DFT results

compound; space group; system; theory; remark; result
cubic K₂UBr₆; Fm3̄m, no. 225; -; GGA-PBEsol; -; highest spin moment of any atom 1.920 Bohr magnetons
orthorhombic ordered AlAs₀.₇₅Sb₀.₂₅; Amm2, no. 38; neutral Sb monovacancy (VSb), 48-atom host supercell, chemical potentials taken from the elemental phases; HSE06; doubtful: it includes the strain energy of another functional's geometry; defect formation enthalpy ΔH_f 3.49 eV
WIr₃; -; (100) thin film, t_film ≈ 9 Å, surface ∥ parent {0001}_hex, Rh replacing the outermost Ir; HISS; -; average DOS within approximately ±0.2 eV of the Fermi level 0.565 states/eV per atom
hexagonal CaLaPt₄Sn₂; P6̄m2, no. 187; Sn-site Cd (CdSn), 1-in-8 replacement; r2SCAN+D3(BJ)-ATM; -; average DOS within approximately ±0.4 eV of the Fermi level 0.456 states/eV per atom
rhombohedral MgPb₃Se₂Te₂; R3m, no. 160; neutral Pb on the Te site (PbTe) (next to 6 Pb), 32-atom host supercell, chemical potentials taken from the elemental phases; LDA; doubtful: it includes the strain energy of another functional's geometry; defect formation enthalpy ΔH_f 2.37 eV
Si2GeSn; R-3m; Sb substituting for Si (next to 3 Ge and 1 Sn), 1 in 16; GGA-PBEsol; -; substitutional energy 0.43 eV
triclinic Na₄CoO₄; P1̄, no. 2; -; r2SCAN+rVV10; not the ground state; highest spin moment of any atom 3.066 Bohr magnetons
V3W3Mo; P-1; Fe substituting for Mo, 1 in 4; BEEF-vdW; doubtful: it includes the strain energy of another functional's geometry; substitutional energy 0.39 eV
tetragonal NbMoO₄; I4̄m2, no. 119; -; r²SCAN; -; "lattice constant a 3.979 angstrom; lattice constant c 8.542 angstrom; density 6.210 g cm⁻³; average nearest-neighbour interatomic distance 1.989 angstrom; shortest nearest-neighbor distance 1.989 angstrom"
monoclinic La₃Au₂Si₄ (001); C2/m, no. 12; t_film = 8.3 Å; HSE06; -; average DOS within approximately ±0.2 eV of the Fermi level 0.409 states/eV per atom
Sc5CoGa4; P4/mmm; (110) surface, 6.8 Å film; GGA-PBEsol; -; surface energy per unit area 1.44 J/m2
tetragonal ordered Sn₀.₂₅Si₀.₇₅; P4̄m2, no. 115; Sn-site As (AsSn) (site 2 of 2), 1-in-6 replacement; HSE06; -; substitutional energy 0.22 eV
Ba2Mg4GaSn3; P-4m2; -; GGA-PBEsol; -; average DOS within approximately ±0.4 eV of the Fermi level 0.359 states/eV per atom
monoclinic Ba₂SrAg₃O₆; C2/m, no. 12; -; GGA-PBEsol; doubtful: it relaxed to a cell whose proportions differ from the given one's by over 8%; "polycrystalline P-wave velocity 4.919 km s⁻¹; polycrystalline shear wave velocity 2.718 km s⁻¹; elastic Debye temperature θ_D 360.1 K"
tetragonal Ti₂W₂N₃; I4/mmm, no. 139; N-site P (PN) (next to 4 Ti and 2 W), 1-in-15 replacement; r²SCAN; -; "lattice constant a 4.279 angstrom; lattice constant c 8.422 angstrom; mean dopant–neighbour distance over the 6 closest atoms 2.286 angstrom; per-atom volume change ΔV/V_0 3.233 %"
CuB2SnO6; P-1; -; r2SCAN+rVV10; -; highest spin moment of any atom 0.737 Bohr magnetons